DD-RSH-CAM run on triclinic Ge4SeS3 [P-1], B on the Ge site, an ordered alloy, on the 2i site with 2 S + 1 Se neighbours at a mean 2.47 Å finished: nearest-neighbour distance dNN of B (neighbour: S), charge +1 = 1.80 angstrom, displacement of B from the lattice site in charge state +1 = 1.14 angstrom, nearest-neighbour distance dNN of B (neighbour: S), charge -1 = 1.88 angstrom, displacement of B from the lattice site in charge state -1 = 1.57 angstrom